Task: estimate the r²SCAN with HSE06 band edges + a polaron self-interaction correction result for Sr_Sc in ScAl7N8 [Cm] (atomically ordered alloy) (remark: such peaks were too low in GaN; this method missed its lab check on levels).
Answer: peak emission energy Eem for electron capture at charge 0 (if radiative) 2.63 eV

Q: What does RPBE//rev-vdW-DF2 give for Ru(Me-amd)2(CO)2 adsorbed on Al-terminated RuAl(100) precovered with 22.3 Ru per nm² (1.61 nm² cell, Me-amd: N,N'-dimethylacetamidinate) (remark: the same calculation in rev-vdW-DF2 missed its lab check on clean surfaces; an adsorbed state may be short-lived; the search may have missed a lower arrangement of the layer; it binds differently on the clean surface)?
A: The ΔE_ads relative to the clean surface (positive = weaker adsorption) is -2.80 eV.

Q: What does DFT-HSE06 give for Ca_Mo in 2H-MoTe2 (remark: a charge may not be stable; a lower state may be missing)?
A: The lowest value of q among the stable charge states is -3 e.

Q: What does PBEsol on HSE06 geometries give for the O_i-Ga_In associate in bixbyite In2O3 (charge +1, spin 1/2, on the In site with 6 O at a mean 2.19 Å, about C1 symmetry, nucleus: In with 6 O at 2.09 to 2.23 Å, 3.17 Å from the atom with the most spin) (remark: the isotropic part lacks core polarization)?
A: The ¹¹⁵In isotropic hyperfine constant is -23.6 MHz and the b(¹¹⁵In) (A∥ = a + 2b) is 0.93 MHz.

Task: estimate the r²SCAN+rVV10 result for the reaction Si-H* + GeBr4 → Si-GeBr3* + HBr (ligand exchange on a hydrogen-ended surface) on Si(100)-(2×1):H (one H per dimer atom) (lateral cell size 1.18 nm²) (remark: its k-points omit Γ, so the gap may be too wide).
Answer: slab ε_LUMO referenced to the vacuum level (after the step, any evolved gas removed) -4.17 eV

Task: estimate the rev-vdW-DF2//r²SCAN+rVV10 result for the removal of one surface atom as HfF4(g) on HfN (100) surface, bare before adsorption, with 9.8 × 10¹⁴ F atoms/cm² adsorbed (A = 0.81 nm² per surface cell) (remark: not checked against measurements; a rebuilt layer, which a real surface needn't reach; an upper bound; r2SCAN+rVV10's magnetism here may be an artefact).
Answer: energy required for removal at the least strongly held site found, any ligands being taken from the surface 3.70 eV

Q: What does r²SCAN with a full core hole give for an O atom (neighbours Zn at 1.99 Å (which has 4 O), In at 2.16 Å (5 O), In at 2.17 Å (6 O), In at 2.46 Å (3 O); 2.4 Å from the defect) at an O vacancy (charge 0; the missing O was bonded to 3 In and 1 Ga; nearest metals In at 1.4 Å, Ga at 2.1 Å, In at 2.3 Å, In at 2.6 Å and Zn at 3.3 Å) in amorphous In-Ga-Zn oxide (In:Ga:Zn = 3:2:1) (1 eV broadening, energy scale calibrated to ZnO's measured peak) (remark: not checked against measurements; a learned potential made the glass; it may ionize in a larger cell)?
A: The X-ray absorption cross section at the single peak of the oxygen K edge is 1.31 Mb.

Q: What does r²SCAN+rVV10 with PBEsol's Born charges and ε∞ give for TiO2 in the rutile structure with Zn on 1 of the Ti sites and F on 2 of the O sites in 16 formula units (lowest-energy configuration located, stress-free, space-group symmetry C2/m, ideal rutile axes with a ≤ b, clamped single domain at 0 K) (remark: this method missed its lab check; a very soft mode makes the permittivity uncertain along one axis; functionals disagree on whether it's polar; undoped rutile TiO2 comes out much too soft)?
A: The minimum eigenvalue of the total (electronic + ionic) dielectric tensor is 186, the middle eigenvalue of ε_static is 406 and the max. principal static k-value is 970.

Task: estimate the PBEsol + harmonic transition-state theory on rescaled r²SCAN geometries and vibrations result for B_i diffusion in Ti2CN [I41/amd] (in the (001) plane, along the fastest axis) (remark: not checked against measurements; most of the impurity would be trapped at vacancies, so a measured diffusivity would be lower).
Answer: common logarithm of the diffusion constant in m² s⁻¹ at 100 °C -24.7, common logarithm of the diffusion constant in m² s⁻¹ at 400 °C -16.7, common logarithm of the diffusion constant in m² s⁻¹ at 800 °C -13.0, Arrhenius activation energy Ea of diffusion at 400 °C 1.33 eV and base-10 logarithm of the Arrhenius prefactor for diffusion in m²/s at 400 °C -6.8

Q: What does DFT-PBEsol give for the step edge parallel to [3-31] between (110) terraces of MoSi2 (C11b structure, unreconstructed, one layer high) (remark: not checked against measurements; fitted to a few narrow terraces)?
A: The step interaction parameter A (E_int/L = A/w² for step length L and terrace width w) is 359 meV Å.

Task: estimate the DFT-r2SCAN result for an ordered alloy with Bi on 1 of 16 Mo sites in Mo [Im-3m] (neutral Mo15Bi cell of symmetry Pm-3m, in tension along [100], other stresses relaxed).
Answer: spacing of the Mo-Mo neighbours stretched most by the load at 0% strain in tension 3.265 Å, spacing of the Mo-Mo neighbours stretched most by the load at 1% strain in tension 3.303 Å, spacing of the Mo-Mo neighbours stretched most by the load at 2.5% strain in tension 3.361 Å, spacing of the Mo-Mo neighbours stretched most by the load at 5% strain in tension 3.461 Å, spacing of the Mo-Mo neighbours stretched most by the load at 7.5% strain in tension 3.564 Å and spacing of the Mo-Mo neighbours stretched most by the load at 10% strain in tension 3.671 Å

Task: estimate the rev-vdW-DF2 + harmonic transition-state theory result for F diffusion into the Al-terminated NiAl(100) surface (1.5 fluorine atoms nm⁻², surface to subsurface (depth ≤ 2.15 Å), most stable site in each region) (remark: not checked against measurements).
Answer: log10 of the rate coefficient in 1/s at 200 °C -35.4, log10 of the rate coefficient in 1/s at 300 °C -27.2 and log10 of the rate coefficient in 1/s at 400 °C -21.4

Q: What does LAK on r²SCAN geometries give for an In atom (bonded to 5 O; 3.66 Å from the defect) at interstitial H (charge -1; as H on metal; nearest metals Zn at 1.6 Å, Zn at 1.7 Å, Ga at 2.5 Å, Zn at 2.5 Å and Ga at 3.0 Å) in amorphous In-Ga-Zn oxide (In:Ga:Zn = 2:1:3) (remark: such values missed their lab check, which had only other elements; a learned potential made the glass; usually not the lowest form at this charge)?
A: The C_Q(¹¹⁵In) is 203 MHz.

Q: What does LC-ωPBE-D3(BJ)/SMD//B3LYP-D4 with no outer waters give for the half-reaction [GeF3(OH)2]⁻(aq) + 2 H⁺(aq) + 2 e⁻ → [GeF3]⁻(aq) + 2 H2O (remark: the same calculation in ωB97M-V/SMD missed its lab check; the method's mean absolute error on like measurements is 0.44 V)?
A: The standard-state reduction potential referenced to SHE is -0.14 V.

Task: estimate the DFT-r2SCAN result for the S_N-P_N associate in wurtzite GaN (defect charge of +1) (remark: such values missed their lab check, which had only other elements).
Answer: initial-state shift in Ga 2p core-electron binding energy (ΔCEBE) from its perfect-crystal value, for a single atom 1.5 Å from the defect center 0.91 eV, Ga 2p ΔBE (initial state, defective minus perfect crystal, 2-atom average at 2.7 Å from the defect center) 0.45 eV, Ga 2p ΔBE (initial state, defective minus perfect crystal, 2-atom average at 2.8 Å from the defect center) 0.85 eV, initial-state ΔBE(Ga 2p) w.r.t. perfect crystal (one atom at r = 3.7 Å from defect center, 3rd highest value of 3 site types at this r) 0.38 eV, Ga 2p BE shift vs. defect-free bulk in the initial-state approximation (single atom 3.7 Å from the defect centre, 2nd highest in value of 3 environments at this distance) 0.48 eV and initial-state ΔEB(Ga 2p), defective minus perfect crystal, for a single atom 3.7 Å from the defect centre (highest signed value of 3 site types there) 0.83 eV

Q: What does r²SCAN with semicore states give for an O atom (bonded to 3 In and 1 Zn at 2.03 to 2.30 Å) in amorphous In-Ga-Zn oxide (In:Ga:Zn = 3:1:1) (defect-free, quenched sample 7) (remark: such values missed their lab check; a learned potential made the glass)?
A: The C_Q(¹⁷O) is 3.42 MHz.

Task: estimate the HSE06 ΔSCF on r²SCAN+rVV10 geometries result for an F atom (in F5W; bonded to W; F-W 1.88 Å) of the adsorbed product of the step S-H* + WF6 → S-WF5* + HF on zinc-blende ZnS(110) with as many H2S as top-layer Zn, one in three dissociated to SH and H (adsorbed at a surface density of 0.82 × 10¹⁴ per cm²) (remark: not checked against measurements; the surface is metastable, as it has a lower form; the product may have lower forms; less sure, as electrons probably drifted into a level that the hole pulls down).
Answer: F 1s XPS chemical shift referenced to the F atom bonded to W in the free WF6 molecule -4.23 eV

Task: estimate the DFT-r2SCAN result for a Ga atom (with a share of the trapped electrons; neighbours O at 1.87, 1.89 and 1.90 Å; nearest metal Ga at 2.54 Å; 1.51 Å from the defect) at an O vacancy (charge 0; the missing O was bonded to 3 Ga; nearest metals Ga at 1.5 Å, Ga at 1.9 Å, Ga at 2.1 Å, Zn at 3.2 Å and Zn at 3.6 Å) in amorphous gallium zinc oxide with an atomic Ga:Zn ratio of 1:1 (remark: a learned potential made the glass; includes a lasting rearrangement of the glass).
Answer: change in atomic-sphere s occupancy Δns (same atom, with the defect minus without) 0.07

Task: estimate the optB86b-vdW on r²SCAN geometries result for vacancy-mediated migration of In in NbC [Fm-3m] (on the Nb sublattice, in a pair with one Nb vacancy) (remark: not checked against measurements; an upper bound; activation energies built on it missed their lab check).
Answer: migration energy for three-dimensional diffusion 3.78 eV and energy of the highest solute–vacancy exchange transition state above the lowest-energy solute–vacancy pair 1.47 eV

Q: What does rev-vdW-DF2 give for adsorbed fluorine atoms on the Al-terminated D0₂₃-ZrAl3(110) surface (lateral cell area: 1.47 nm²) (remark: not checked against measurements; the surface itself rearranges; lies above a mixture of thinner and denser layers in rev-vdW-DF2)?
A: The mean reaction energy per adsorbate for forming the adlayer from F2(g), at 8.2 nm⁻² is -4.39 eV, the mean reaction energy per adsorbate for forming the adlayer from F2(g), at 10.2 nm⁻² is -4.41 eV and the mean reaction energy per adsorbate for forming the adlayer from F2(g), at 12.2 nm⁻² is -4.46 eV.

Q: What does DFT-HSE06 give for the P_Si-P_Si associate in zircon-type HfSiO4 (charge -1, spin 1/2, about C1 symmetry, nucleus: O with 1 P at 1.58 Å and 2 Hf at 2.17 to 2.35 Å, 3.15 Å from the atom with the most spin) (remark: this charge is never the stable one)?
A: The ¹⁷O principal hyperfine coupling constant (smallest in magnitude) is -14.5 MHz, the ¹⁷O HFC principal value Aii (second largest in magnitude) is -14.7 MHz, the ¹⁷O HFC principal value Aii (greatest in magnitude) is -23.7 MHz and the core contribution to the ¹⁷O Fermi contact term is 1.97 MHz.

Task: estimate the transition-state theory on HSE06-D3(BJ)//r²SCAN+rVV10 result for the reaction N-Ta(NH2)2(NMe2)2* + NH3 → N-Ta(NH2)3(NMe2)* + HNMe2 (co-reactant's ligand exchange; following N-H* + Ta(NMe2)5 → N-Ta(NMe2)4* + HNMe2 and then N-Ta(NMe2)4* + NH3 → N-Ta(NH2)(NMe2)3* + HNMe2 and then N-Ta(NH2)(NMe2)3* + NH3 → N-Ta(NH2)2(NMe2)2* + HNMe2; the grafted Ta is bonded to one NH of the surface) on β-Si3N4(0001) with 6.0 NH2 and 6.0 NH per nm² (1.50 nm² cell) (remark: r2SCAN+rVV10 missed its lab check on barriers).
Answer: log10 k for the surface reaction of the adsorbed reactant (k in s⁻¹, 300 °C) 4.4 and log10 k for the surface reaction of the adsorbed reactant (k in s⁻¹, 400 °C) 5.5

Q: What does RPBE + harmonic transition-state theory on rescaled r²SCAN geometries and vibrations give for Br_i diffusion in Ni3Al [Pm-3m] (path involves Ni kick-out, forming Br_Ni) (remark: not checked against measurements; run without spin, though r2SCAN would give the crystal moments; the small cell strains the interstitial, raising its energy; the small cell strains the saddle, raising its energy; most of the impurity would be trapped at vacancies, so a measured diffusivity would be lower)?
A: The common logarithm of the diffusion constant in m² s⁻¹ at 100 °C is -15.0, the common logarithm of the diffusion constant in m² s⁻¹ at 400 °C is -11.3, the common logarithm of the diffusion constant in m² s⁻¹ at 800 °C is -9.5, the Arrhenius activation energy Ea of diffusion at 400 °C is 0.62 eV and the base-10 logarithm of the Arrhenius prefactor for diffusion in m²/s at 400 °C is -6.6.

Task: estimate the optB88-vdW//rev-vdW-DF2 result for CoCp(CO)2 adsorbed on Co/Si-terminated CoSi(100) precovered with 6.4 Cl per nm² (lateral cell area: 1.56 nm²) (remark: the same calculation in rev-vdW-DF2 missed its lab check on clean surfaces; the surface itself rearranges; the layer rearranges into a higher form than its reference, and a lower one may exist).
Answer: adsorption energy (negative values indicate binding) -1.50 eV and ΔE_ads relative to the clean surface (positive = weaker adsorption) 0.77 eV